the elementary step SiHOC(CH3)(CHC(CH3)(O))* → acac* + SiH* over the Ni/Si-terminated NiSi(111) slab (acac: acetylacetonate) was studied in harmonic transition-state theory on rev-vdW-DF2 (remark: this method missed its lab check on barriers), where its 200 °C forward rate constant, log10(k/s⁻¹) equals 7.6, its 300 °C forward rate constant, log10(k/s⁻¹) equals 8.5, its 400 °C forward rate constant, log10(k/s⁻¹) equals 9.2 and its log10 of the reverse reaction rate per site in s⁻¹ at unit coverages and 300 °C equals 2.5.

electron-impact cracking of HCOOH gas to HOCH⁺ + O + 2e⁻ (parent molecule: formic acid) was studied in B2GP-PLYP-D3(BJ)//ωB97X-D3(BJ) (remark: this method's mean absolute error is over its lab check's limit), where its reaction threshold energy from thermochemistry at 0 K equals 16.26 eV.

Co on Ga's site in InGaZnO4 [P2/m] (Ga and Zn ordered in rows, charge +1, spin 3/2, about Cs symmetry, nucleus: In with 6 O at 2.15 to 2.31 Å, 3.68 Å from the atom with the most spin) was studied in PBEsol on HSE06 geometries (remark: the ground state is unsure), where its e²Qq/h of ¹¹⁵In equals 213 MHz and its net unpaired spin inside the atomic Voronoi polyhedron equals 0.000 electrons.

the H–Kr pair (neutral atoms, isolated) (pair energy minus the sum of the isolated-atom energies, lowest state found) was studied in scalar-relativistic Hartree-Fock (remark: not checked against measurements), where its interatomic potential energy U(r) at r = 0.6 Å equals 58.87 eV, its interatomic potential energy U(r) at r = 0.7 Å equals 36.20 eV, its interatomic potential energy U(r) at r = 0.8 Å equals 22.77 eV, its interatomic potential energy U(r) at r = 0.9 Å equals 14.85 eV, its interatomic potential energy U(r) at r = 1 Å equals 10.21 eV and its interatomic potential energy U(r) at r = 1.1 Å equals 7.485 eV.

Within ωB97M-V//ωB97X-D3(BJ), the gas-phase dissociative ionization e⁻ + Li(allyl) → Li + allyl⁺ + 2 e⁻ (remark: not checked against measurements) is found to have a reaction threshold energy from thermochemistry at 0 K of 10.23 eV.

the aqueous reaction H9FN6Si4 (SMILES F[Si]12N[SiH]3N[SiH](N[SiH](N3)N1)N2) + H3PO4 → H12FN6O4PSi4 (SMILES N[SiH]1N[SiH]2N[SiH](N1)N[Si](F)(OP(=O)(O)O)N2) (non-ionized species at 1 mol·L⁻¹ in pure water, solvent not modeled explicitly) was studied in r²SCAN-D4/SMD//B3LYP-D4 (remark: checked against only a few measurements), where its Gibbs free energy of reaction at 25 °C equals -147.6 kJ mol⁻¹.

Within PBEsol, P21/c Hf0.5Zr0.5O2 with 6.25% of the cations replaced by Al, charge-balanced by O vacancies at 1.56% site concentration (coherent with the (001) plane of the polar phase at +1% biaxial strain, in its own most stable orientation, one SQS supercell (Hf15Zr15Al2O63)) (remark: not checked against measurements) is found to have a smallest of the three pseudocubic lattice parameters of 5.065 Å, an intermediate pseudocubic lattice parameter of 5.154 Å and a max(apc, bpc, cpc) of 5.283 Å.

Within PBEsol, yttrium-doped GaN, rocksalt phase, doping level 50% of cation sites (unstressed, disorder represented by a single Ga24Y24N48 quasirandom cell) (remark: the same calculation in r2SCAN+rVV10 missed its lab check) is found to have a total energy difference with respect to the wurtzite phase of 215.2 meV per formula unit.

Within r²SCAN+rVV10, the band of the O-H stretch of hydrogen-bonded OH bonded to Si (the lower in wavenumber of 2 such; one mode per cell) at the reacting site after the step Hf-O-H* + SiCl4 → Hf-O-SiCl3* + HCl (earlier: HfCl4 binds at O-H and loses Cl as HCl, then H2O replaces the grafted group's Cl with OH, releasing HCl (three times)) on α-cristobalite SiO2(101) with 4.9 single silanols per nm² (1.6 nm² cell) (remark: the product may have lower forms) is found to have an average length of the stretching bonds of 0.979 Å, an axial component of the bond's Cartesian interatomic force constant of 41.4 eV/Å² and a H-bond length d(H···O) of 1.83 Å.

Within optB88-vdW//rev-vdW-DF2, adsorbed HCOO on Rh(111) with preadsorbed CO at 6.0 per nm² (supercell area of 1.01 nm²) (remark: the same calculation in rev-vdW-DF2 missed its lab check on clean surfaces) is found to have a reaction energy to form it from the gases H2O, CH4 and H2 of 0.91 eV and a shift in adsorption energy vs. the clean surface (positive if weaker) of -0.07 eV.

Within r²SCAN-D4/SMD//B3LYP-D4 with 12 explicit outer waters, the acid–base equilibrium [Pd(NH3)(H2O)3]²⁺ ⇌ H⁺ + [Pd(NH3)(OH)(H2O)2]⁺ in aqueous medium (remark: the same calculation in ωB97M-V/SMD missed its lab check; the method's mean absolute error on like measurements is 2.6 log units) is found to have a pKa (25 °C) of 0.1.

Within B2GP-PLYP-D3(BJ)//ωB97X-D3(BJ), the gas-phase dissociative electron attachment e⁻ + InMe2(PH3) → InMe(PH3)⁻ + CH3 (remark: not checked against measurements) is found to have a reaction threshold energy from thermochemistry at 0 K of 1.06 eV.

silicon dangling bond with two Si neighbors and one O neighbor, near the interface between Si(001) and Al2O3 (0.6 Å into the Si from interface 1, the upper (001) face of Si against Al2O3, total charge 0, reaction: Si• + HF → Si-F + H) was studied in HSE06 (remark: one path at one site in one model; a route with other bond changes is lower; the released atom ends up bonded, not free; not checked against measurements), where its forward activation energy equals 1.58 eV and its reverse reaction barrier equals 1.76 eV.

The etch step (*Si)SiH2F + H2O(g) → *SiH + SiH2F(OH)(g) (H2O breaking the last Si-Si back bond) on H/Si(111) at a coverage of one H on every top-layer Si atom (cell area 1.15 nm²) was studied in HSE06-D3(BJ)//r²SCAN+rVV10 (remark: its k-points omit Γ, so the gap may be too wide), where its lowest unoccupied energy level of the slab relative to vacuum after the reaction step and removal of any gaseous product equals -3.43 eV.

The ligand transfer F* + AlCl(CH3)2 → Cl* + AlF(CH3)2, which hands Cl to a top Hf atom (originally bonded to 5 F and 3 O; already with 1 Cl in place of as many F) on HfO2(-111) (monoclinic, fluorinated surface, 18.3 F/nm²) (1.31 nm² supercell) was studied in r²SCAN+rVV10 (remark: not checked against measurements; the starting surface has a lower form; the surface is metastable, as it has a lower form), where its reactant adsorption energy before reaction (negative means binding) equals -1.45 eV and its ΔE_rxn (separated reactants → adsorbed products, before desorption) equals -0.86 eV.

Within rev-vdW-DF2, decomposition of adsorbed SiClCH3 to adsorbed CH3 and adsorbed SiCl on the Ir(111) surface (remark: this method missed its lab check) is found to have a forward barrier Ea,fwd, referenced to the adsorbed reactant of 0.64 eV.

the cleavage of the Si–Si bond in the Si cluster model SiF3-Si(SiH3)3 by aqueous OH⁻ (3 additional explicit H₂O, etchant at 1 mol L⁻¹, associative reaction path) was studied in PBE0-D3(BJ)/SMD//B3LYP-D4 (remark: this method missed its lab check; in ωB97M-V/SMD it lies below a neighboring minimum, so is no barrier from that side), where its ΔG(separated reactants → H-transfer TS3) at 25 °C equals -46.7 kJ mol⁻¹.

substitutional W on one Si site 3.0 Å below the Si-terminated NiSi2(111) surface (structural relaxation displaces tungsten from the site) was studied in r²SCAN+rVV10 on rescaled rev-vdW-DF2 geometries (remark: the same calculation in rev-vdW-DF2 missed its lab check on pure metals), where its substitution energy of W for Si relative to bulk W and bulk Si equals 1.91 eV and its E_seg (vs. equivalent site 4.6 Å deep, negative when this site is preferred) equals 0.09 eV.

Within r²SCAN, a Si dangling bond (backed by three Si, a centre of the Pb family) near the interface of Si2N2O on Si(001) (0.8 Å into the Si from interface 1, total charge +1, reaction: Si-H + H on an anion → bare Si + H2) (remark: one path at one site in one model; only H's modes are counted; the same calculation in HSE06 missed its lab check) is found to have a ΔE_ZPE‡ (forward, H) of -0.141 eV, a ZPE correction to Ea,fwd with D in place of H of -0.100 eV, a change in reverse barrier height due to zero-point energy, H case of -0.021 eV, a ΔZPE of the reverse barrier with deuterium of -0.015 eV, a zero-point energy correction to the reaction energy, with hydrogen of -0.120 eV and a ZPE(final state) − ZPE(initial state), D isotope of -0.085 eV.

An O atom (bonded to 1 In, 1 Ga and 2 Zn; 3.10 Å from the defect) at an O vacancy holding one H (charge -1; as H on metal; the missing O was bonded to 1 Ga and 2 Zn; nearest metals Zn at 1.6 Å, Zn at 1.9 Å, Ga at 2.0 Å, Zn at 2.9 Å and Ga at 3.3 Å) in amorphous indium gallium zinc oxide with an atomic ratio of In:Ga:Zn = 1:1:2 was studied in r²SCAN (remark: not checked against measurements; a learned potential made the glass; it may ionize in a larger cell; metals trap two of the electrons, and in HSE06 such forms are almost never as stable as charge +1; without the cell's charged background, about 0.2 eV higher per unit of positive charge; with the core hole its sign may differ), where its initial-state ΔBE(O 1s) vs. the O mean in the defect-free film equals 0.09 eV and its initial-state ΔBE(O 1s) vs. the same atom without the defect equals 0.13 eV.

A self-supporting film (orientation (110), thickness 1.24 nm) of Ru1 Si1 [Pm-3m] (6 ML, T = 300 K, I ∥ [001]) was studied in PBEsol on rescaled r²SCAN geometries (remark: not checked against measurements), where its ballistic conductance normalised to width equals 12.0 G₀/nm, its ballistic conductance normalised to cross-sectional area equals 0.754 ×10¹⁵ S/m², its ballistic G/A as a fraction of the bulk value equals 1.66 and its σ/σ_bulk (same constant τ) equals 1.22.

the Al-terminated θ-CuAl2(110) / C54 TiSi2(001) junction (listed from the bottom up, strained by up to 1.4%, each crystal's close-packed rows turned from the last one's by 1°, with a the shortest axis and c the longest) was studied in LAK + Landauer transport (remark: the same calculation in r2SCAN missed its lab check on sharp joins of pure metals; an idealized interface; may not be converged; a lower structure may exist), where its specific resistance equals 3.94 fΩ m², its average reflection probability for electrons incident from the lower CuAl2 equals 79.2 %, its mean reflection probability, electrons incident from upper TiSi2 equals 65.4 % and its conductance per area from the Landauer formula equals 0.1837 ×10¹⁵ S/m².

Within LDA, wurtzite AlN with La on 8.33% of the cation sites ((0001) film at +3% biaxial strain, one quasi-random Al44La4N48 cell) (remark: the same calculation in r2SCAN+rVV10 missed its lab check) is found to have an optical dielectric constant normal to the c-axis of 5.08 and an εzz^∞ (z ∥ c) of 5.21.

the reaction cyclo[CCHCHCHCHCH]* → cyclo[CCCHCHCHCH]* + H* on Ru(10-11) was studied in r²SCAN+rVV10//rev-vdW-DF2 (remark: not checked against measurements), where its reaction energy with each species adsorbed separately equals -0.28 eV.

Within PBE0-D3(BJ), the gas-phase reaction Ga(OMe)3 + H2O → Ga(OH)(OMe)2 + MeOH is found to have an imaginary frequency of the transition state (absolute value) of 971 1/cm, an internuclear distance of the partially broken O-H bond in the activated complex of 1.199 Å, an internuclear distance of the partially broken Ga-O bond in the activated complex of 1.934 Å, an interatomic distance between oxygen and hydrogen in the transition state, for the bond that forms of 1.241 Å and an interatomic distance between gallium and oxygen in the transition state, for the bond that forms of 1.961 Å.

the (111) fcc Cu/(0001) C40 NbSi2 heterojunction (stacking from bottom to top, 4:1 coincidence cell, strain ≤ 2.7%, close-packed rows rotated by 28° from one crystal to the next) was studied in LAK + Landauer transport (remark: the same calculation in r2SCAN missed its lab check on sharp joins of pure metals; an idealized interface), where its specific resistance equals 5.19 fΩ m², its ⟨R⟩ for electrons impinging from the bottom Cu lead equals 87.5 %, its mean reflection probability, electrons incident from upper NbSi2 equals 58.2 % and its conductance per area from the Landauer formula equals 0.1404 ×10¹⁵ S/m².

(Li, Si)-codoped w-AlN with Li on 8.33% and Si on 16.7% of cation sites (unstressed, disorder represented by a single Al36Si8Li4N48 quasirandom cell) was studied in r²SCAN+rVV10, where its static k value perpendicular to the c-axis at fixed strain equals 8.13 and its static relative permittivity εr along c at constant strain equals 9.15.

a rutile cell of 8 TiO2 formula units with 1 Ti replaced with In and 1 H inserted interstitially (configuration: lowest energy found, geometry: stress-free, space group: P1, axes: ideal rutile with a ≤ b, single domain, 0 K, fixed strain) was studied in r²SCAN+rVV10 with PBEsol's Born charges and ε∞ (remark: this method missed its lab check; undoped rutile TiO2 comes out much too soft), where its Tr(ε_static)/3 equals 81.2, its static dielectric constant along a equals 88.0, its static κ along the b axis equals 80.4 and its c-axis static κ equals 75.1.

Within collision-limit rate theory on PBE0-D3(BJ)//ωB97X-D3(BJ), the metathesis reaction TiCl4 + AlH3 → TiHCl3 + AlH2Cl in the gas phase (remark: not checked against measurements; no saddle was found, and the real rate may be far lower) is found to have an upper limit to log₁₀ k at 100 °C (high-pressure limit, k in cm³ molecule⁻¹ s⁻¹) of -9.8, an upper limit to log₁₀ k at 200 °C (high-pressure limit, k in cm³ molecule⁻¹ s⁻¹) of -9.5, an upper limit to log₁₀ k at 300 °C (high-pressure limit, k in cm³ molecule⁻¹ s⁻¹) of -9.4 and an upper limit to log₁₀ k at 400 °C (high-pressure limit, k in cm³ molecule⁻¹ s⁻¹) of -9.3.

Within rev-vdW-DF2, an ordered monolayer of the carboxylic acid C13H10O2 (R-COOH → RCOO* + H*, R = biphenyl-4-yl, H* on a surface anion) on clean (111) facet of Cu2O (4.84 molecules/nm², 3 per cell) (remark: a non-stoichiometric surface may be more stable; not every molecule is bonded to the surface; protons moved, so the layer isn't quite the equation's product; includes a rearrangement of the surface) is found to have an average number of bonds to the surface of 0.67 per molecule and a mean molecule–substrate oxygen–copper bond distance of 1.89 Å.

one N atom replacing one O atom in amorphous In-Zn oxide (In:Zn atomic ratio 2:1) (O site originally coordinated by three In atoms at 2.04, 2.05 and 2.11 Å) was studied in r²SCAN (remark: a learned potential made the glass; not checked against measurements, and a related check on crystals missed; one site in one model; includes a lasting rearrangement of the glass), where its transition level (+1/-1) above Ev equals 0.59 eV.

Within PBEsol on r²SCAN+rVV10 geometries, nitrogen substituted on the oxygen site at the 180° domain wall on (010) in ferroelectric Pca2_1 Hf0.5Zr0.5O2 (with the tetragonal pattern reversed and the polar layers in register, which is locally Pbca, cations ordered in planes that alternate along c, at +1% biaxial strain across the polar axis, charge -1, defect at (0.25, 0.25, 0.25) of the non-polar parent's cell, 4-fold O site, one defect per 53 Å² of wall, wall moving with oxygen crossing the cation plane) (remark: not checked against measurements) is found to have a clean-wall barrier for an equal wall area of 0.762 eV.